NiTiGeSi [Pmn2₁, #31] by MACE-MPA-0 (machine-learned potential) (remark: without LO-TO splitting) -> highest zone-center phonon 312 cm-1
CoNaOTe [R3m, #160] by SevenNet-l3i5 (machine-learned potential) (remark: without LO-TO splitting) -> highest zone-center phonon 338 cm-1
GaInNAs [P3m1, #156] by SevenNet-0 (machine-learned potential) (remark: without LO-TO splitting) -> highest zone-center phonon 394 cm-1
PbBe₂LiGe [P4/nmm, #129] by PET-MAD-S 1.6 (machine-learned potential) (remark: without LO-TO splitting) -> highest zone-center phonon 541 cm-1
SnCdO₃ [C2/m, #12] by DFT (PBE) (remark: without LO-TO splitting) -> highest zone-center phonon 626 cm-1
PdNiGe [Pmn21] by PET-OMat-S (machine-learned potential) (remark: without LO-TO splitting) -> highest zone-center phonon 262 cm-1
Bi₅SbSeTe₈ [Cm, #8] by MACE-MPA-0+D3(BJ) (machine-learned potential) (remark: without LO-TO splitting) -> highest zone-center phonon 164 cm-1
ordered PtGe₀.₅Si₀.₅ [P2₁/c, #14] by PET-OMAD-S (machine-learned potential) (remark: without LO-TO splitting) -> highest zone-center phonon 385 cm-1
Zr₂Hf₂N₃ [R3m, #160] by DFT (PBE) (remark: without LO-TO splitting) -> highest zone-center phonon 536 cm-1
Al5PAs3Sb [R3m] by PET-MAD-S 1.6+D3(BJ) (machine-learned potential) (remark: without LO-TO splitting) -> highest zone-center phonon 433 cm-1
Li₄PCl [R-3m, #166] by MACE-MPA-0+D3(BJ) (machine-learned potential) (remark: without LO-TO splitting) -> highest zone-center phonon 468 cm-1
InBP₂ [R3m, #160] by DFT (PBE) (remark: without LO-TO splitting) -> highest zone-center phonon 712 cm-1